Calculated properties

transition-state theory on ωB97M-V//r²SCAN+rVV10 predicts that tricarbonyl(trimethylenemethane)ruthenium adsorbed on a full inhibitor layer of HCOOH (bound by HCOOH + OH* → CHO2* + H2O; 1.4 per nm²) on methylated amorphous SiO2 (a model of SiOCH), with 2.8 Si-CH3 and 1.4 OH per nm² (1.45 nm² cell, gas at 10 Pa) (remark: not checked against measurements; one patch of a glass that a learned potential made; the slab may have a lower form; with estimated vibrations) has a log₁₀ of the equilibrium fractional surface coverage of the undissociated molecule at 250 °C, reactions excluded of -9.1.